First-principles data

formula; space group; case; theory; remark; electron band mass [m_e]
Sr2SeS; P4/nmm; 4 + 4 superlattice; GGA-PBE; doubtful; 0.42
CdMgZn2Se4; P-42m; -; GLLB-SC; -; 0.14
hexagonal KGeSb; P6_3mc, No. 186; -; GGA-PBEsol; doubtful: the gap is so narrow that the bands may be inverted; 0.08
orthorhombic PbBrCl; Cmmm, No. 65; (1,1) superlattice; GGA-PBE; -; 0.34